Calculated properties

tetragonal Sr2TiSnO6 (No. 87) by revTPSS (remark: doubtful: it includes the strain energy of another functional's geometry) -> mixing energy relative to SrTiO3 and SrSnO3 in the I4/mcm structure 4.631 meV per atom